First-principles data

Al(dmap)I adsorbed on Al/Cu-terminated θ-CuAl2(101), dmap: 1-dimethylamino-2-propoxide / optB88-vdW//rev-vdW-DF2 (remark: the same calculation in rev-vdW-DF2 missed its lab check) / formation energy (against Al(s), CH4(g), H2O(g), NH3(g), HI(g) and H2(g)) -0.03 eV
interstitial O in amorphous In-Ga-Zn oxide (In:Ga:Zn = 1:1:4), at a site where it rests at charge 0 as a peroxide ion, with O bonded to Zn at 2.00 Å, In at 2.20 Å, and O bonded to Zn at 1.97 Å, Zn at 1.99 Å, Fermi level at the conduction band minimum, against ½O2 / HSE06 (relaxed in HSE06) (remark: a learned potential made the glass; not checked against measurements, and a related check on crystals missed; one site in one model) / formation energy (charge 0) 0.65 eV
adsorbed Ni(NO) on Ni–Si-terminated NiSi(010) (lattice constants ordered b < a < c) / RPBE//rev-vdW-DF2 (remark: the same calculation in rev-vdW-DF2 missed its lab check) / formation energy (against Ni(s), NH3(g), H2O(g) and H2(g)) 2.24 eV
In interstitial near the amorphous HfO$_{2}$/amorphous In$_{3}$GaZn$_{2}$O$_{8}$ interface, 1.0 Å into the amorphous HfO2 from interface 1, bonded to 4 O at charge +3, bonded to 1 In + 3 O at charge +1, Fermi level at the VBM of amorphous In3GaZn2O8, against tetragonal In / r²SCAN (remark: one site in one model; includes a wider rearrangement of the stack; not checked against measurements) / formation energy (charge +1) -1.40 eV
ZrCp adsorbed on Al-terminated D023-ZrAl3(110) / RPBE//rev-vdW-DF2 (remark: the same calculation in rev-vdW-DF2 missed its lab check) / formation energy (against Zr(s), CH4(g) and H2(g)) 4.44 eV
SiH$_{2}$I adsorbed on the Si-terminated (10$\bar{1}$2) face of NbSi$_{2}$ after preadsorption of 7.8 CH$_{3}$ species per nm², in-plane cell area 1.53 nm² / RPBE//rev-vdW-DF2 (remark: the same calculation in rev-vdW-DF2 missed its lab check on clean surfaces; the surface itself rearranges; an adsorbed state may be short-lived; may include a further rebuilding of the surface) / formation energy (against SiH4(g), HI(g) and H2(g)) 0.07 eV
Si on C's site near the interface of nitrided SiO2 on the polar faces of 4H-SiC, 5.8 Å into the 4H-SiC from interface 2, the C face, (000-1), of 4H-SiC against nitrided SiO2, at a site bonded to 4 Si, Fermi level at the VBM of 4H-SiC, against Si and graphite / HISS (remark: one site in one model; not checked against measurements) / formation energy (charge +2) 4.29 eV / formation energy (charge +1) 4.06 eV / formation energy (charge 0) 4.53 eV
In interstitial near the amorphous HfO$_{2}$/amorphous InGaZn$_{4}$O$_{7}$ interface, 6.8 Å into the amorphous InGaZn4O7 from interface 1, bonded to 5 O at charge +3, Fermi level at the VBM of amorphous InGaZn4O7, against tetragonal In / HSE06 (remark: one site in one model; includes a wider rearrangement of the stack; the defect moves or rebonds away from this site; not converged with the cell's size; a hybrid's energy for a metal is a doubtful reference; not checked against measurements) / formation energy (charge +3) -7.02 eV
SiH3SiH2SiH2 adsorbed on Ru/Si-terminated CsCl-type RuSi(110) precovered with 6.2 CO per nm², in-plane cell area 0.97 nm² / RPBE//rev-vdW-DF2 (remark: the same calculation in rev-vdW-DF2 missed its lab check on clean surfaces) / formation energy (against SiH4(g) and H2(g)) 0.14 eV
O interstitial near the amorphous Al$_{2}$O$_{3}$/amorphous SiO$_{2}$ interface, 0.7 Å into the amorphous SiO2 from interface 2, bonded to 1 Al + 1 Si at charge +1, bonded to 1 Al + 1 Si at charge -2, Fermi level at the VBM of amorphous Al2O3, against O2 molecules / HISS (remark: one site in one model; the defect moves or rebonds away from this site; its depth differs with its charge; not checked against measurements) / formation energy (charge -1) 3.87 eV / formation energy (charge -2) 6.54 eV
CH$_{2}$CH$_{2}$I on Rh(111) in the presence of preadsorbed Cp (1.9 × 10¹⁴ cm⁻²), in-plane cell area 1.57 nm² / RPBE//rev-vdW-DF2 (remark: the same calculation in rev-vdW-DF2 missed its lab check on clean surfaces; an adsorbed state may be short-lived) / formation energy (against CH4(g), HI(g) and H2(g)) 2.28 eV
V_Si near the Si$_{4}$O$_{5}$N$_{2}$/Si(001) interface, at a depth of 7.7 Å in the Si from interface 1, site bound to 4 Si, Fermi energy at the Si valence band edge, Si as reference state / r²SCAN (remark: one site in one model; a broken-symmetry spin state; not checked against measurements) / formation energy (charge 0) 3.75 eV
surface-bound SiHBr$_{2}$ on silicon-terminated Mo$_{5}$Si$_{3}$(110) / optB88-vdW//rev-vdW-DF2 (remark: the same calculation in rev-vdW-DF2 missed its lab check) / formation energy (against HBr(g), SiH4(g) and H2(g)) -3.28 eV
near-interface V_Si at SiO$_{2}$/relaxed Si$_{0.5}$Ge$_{0.5}$(001), 3.3 Å inside Si$_{0.5}$Ge$_{0.5}$ measured from interface 2, 2 Ge + 2 Si first neighbours, Fermi energy at the top of the Si$_{0.5}$Ge$_{0.5}$ valence band, μ_Si referenced to Si / r²SCAN (remark: one site in one model; a nearby site is lower; a lower state of another sort isn't counted; not checked against measurements) / formation energy (charge -1) 3.38 eV / formation energy (charge -2) 3.97 eV
extra hydrogen atom in an interstitial position near the boundary between Al$_{2}$O$_{3}$ (amorphous) and In$_{2}$O$_{3}$(001) (bixbyite), 2.1 Å into the bixbyite In2O3 from interface 1, bonded to 1 O at charge +1, bonded to 1 In at charge -1, Fermi level at the VBM of bixbyite In2O3, against H2 molecules / HISS (remark: one site in one model; not converged with the cell's size; not checked against measurements) / formation energy (charge -1) 5.28 eV
substitutional S on the O site near the interface of amorphous Al$_{2}$O$_{3}$ on monolayer MoS$_{2}$, 3.6 Å into the amorphous Al2O3 from interface 1, at a site bonded to 3 Al, Fermi level at the VBM of monolayer MoS2, against orthorhombic S8 and O2 molecules / HISS (remark: one site in one model; includes a wider rearrangement of the stack; not converged with the cell's size; not checked against measurements) / formation energy (charge +2) 2.43 eV
H_i near the Al$_{2}$SiO$_{5}$/GaN(0001) interface, 3.9 Å into the GaN from interface 1, the Ga face, (0001), of GaN against Al2SiO5, bonded to 1 N at charge +1, bonded to 3 Ga at charge -1, Fermi level at the VBM of GaN, against H2 molecules / HSE06 (remark: one site in one model; the H stays a proton, with its electrons on the stack's own atoms; not checked against measurements) / formation energy (charge 0) 2.76 eV
Al-site Ga near the a-Al$_{2}$O$_{3}$/a-In$_{3}$GaZn$_{2}$O$_{8}$ interface, 5.1 Å into the amorphous Al2O3 from interface 1, at a site bonded to 5 O, Fermi level at the VBM of amorphous In3GaZn2O8, against α-Ga and fcc Al / HSE06 (remark: one site in one model; a hybrid's energy for a metal is a doubtful reference; not checked against measurements) / formation energy (charge 0) 3.02 eV
H atom adsorbed on Ir(211) at a Si precoverage of 3.7 nm⁻², in-plane cell area 1.09 nm² / r2SCAN+rVV10//rev-vdW-DF2 (remark: the same calculation in rev-vdW-DF2 missed its lab check on clean surfaces) / formation energy (against H2(g)) -0.83 eV / change in adsorption energy from the clean surface (positive if weaker) 0.09 eV
surface-bound AlHI on aluminum-terminated NiAl(100) / RPBE//rev-vdW-DF2 (remark: the same calculation in rev-vdW-DF2 missed its lab check; some starts fell apart, so it may be short-lived) / formation energy (against Al(s) and HI(g)) -2.18 eV
Hf(cyclo[CCHCHCHCH])(N(CH3)2)3 adsorbed on Si-terminated HfSi(210) (axes b < c < a) / r2SCAN+rVV10//rev-vdW-DF2 (remark: the same calculation in rev-vdW-DF2 missed its lab check; an adsorbate's ring lies on the surface, and has nearly left its metal) / formation energy (against Hf(s), CH4(g), NH3(g) and H2(g)) 7.63 eV
H_i in the interface region of Al$_{2}$O$_{3}$ on As-terminated GaAs(001), 3.5 Å into the amorphous Al2O3 from interface 2, the lower As-terminated (001) face of GaAs against Al2O3, bonded to 1 O at charge +1, bonded to 1 Al at charge -1, Fermi level at the VBM of GaAs, against H2 molecules / HISS (remark: one site in one model; not checked against measurements) / formation energy (charge +1) 0.67 eV
V_O in a-In-Ga-Mg-O (In:Ga:Mg = 1:1:1), average over sites, Fermi energy at the conduction band bottom, with respect to ½O$_{2}$ / HSE06 (relaxed in HSE06) (remark: a learned potential made the glass; not checked against measurements) / formation energy (charge +2) 4.41 eV
O interstitial near the amorphous SiO$_{2}$/amorphous InGaZnO$_{4}$ interface, 4.7 Å into the amorphous InGaZnO4 from interface 1, bonded to 1 Ga + 1 In + 1 O at charge +2, bonded to 2 Ga + 2 In at charge -2, Fermi level at the VBM of amorphous InGaZnO4, against O2 molecules / HISS (remark: one site in one model; includes a wider rearrangement of the stack; not converged with the cell's size; not checked against measurements) / formation energy (charge -1) 4.21 eV / formation energy (charge -2) 5.99 eV